Computed values

Sn4Cd3PbSe2Te6 (Pm) was studied in PET-OMAD-S (machine-learned potential), where its GH equals 19.50 GPa, its isotropic Young's modulus in the Voigt–Reuss–Hill (VRH) scheme equals 51.51 GPa, its ν_VRH equals 0.321, its speed of sound (longitudinal, polycrystalline) equals 3.228 km/s, its transverse sound velocity vt of the polycrystalline aggregate equals 1.659 km/s and its θD^el equals 181.2 K.

Within vdW-DF, Ti2CrIr2CuGa2 (P-4m2) (+1.5% uniaxial strain parallel to [100]) is found to have a net magnetic moment μ of 0.16 Bohr magnetons per atom.

Lu2Co3NiSi4 (I212121) was studied in HISS, where its N(E) within ~0.4 eV of EF equals 0.325 states/eV per atom.

La4AgO7 (C2/m) was studied in DFT (r2SCAN), where its lattice constant a equals 13.35 Å, its unit-cell parameter b equals 4.167 Å, its c-axis lattice parameter equals 9.377 Å, its D_calc equals 6.819 g/cm3, its mean nearest-neighbour (NN) spacing equals 2.270 Å and its conventional unit cell angle β equals 133.6 deg.

Within DFT-PBEsol, In6BP2Sb5 (R3m) is found to have a N(E) within ~0.4 eV of EF of 0.122 states/eV per atom.

Yb2FeH6 (Fm-3m) was studied in hybrid DFT (HSE06) (remark: 4f levels left out), where its theoretical bandgap equals 4.04 eV.

Within DFT (r2SCAN), Co4GeSi (P4/mmm) is found to have an E_f of 0.08 eV/atom.

Within DFT (r2SCAN), LuCuSSe (C2/m) is found to have a theoretical bandgap of 1.57 eV.

ZnGeP2 (Pmm2) was studied in sX-LDA, where its theoretical bandgap equals 0.56 eV. In experiments on ZnGeP2 (chalcopyrite, I-42d), the band gap is 2.2 eV (0 K, direct).

Ru4CoAu4 (I4/mmm) (-3.6% biaxial strain in (100), no Poisson relaxation) was studied in DFT (r2SCAN), where its N(E) within ~0.2 eV of EF equals 0.798 states/eV per atom, its spin polarization near the Fermi level equals -19.50 % and its maximum local spin moment equals 2.129 μB.

Within WC, Zr3CrIn2C2 (P3m1) is found to have a theoretical bandgap of 0.00 eV.

Within DFT-PBEsol, Mn2Mo2Cr3Ru (Pmmm) (remark: doubtful) is found to have a N(E) within ~0.2 eV of EF of 1.049 states/eV per atom, a spin polarization near the Fermi level of 45.62 % and a maximum local spin moment of 2.822 μB.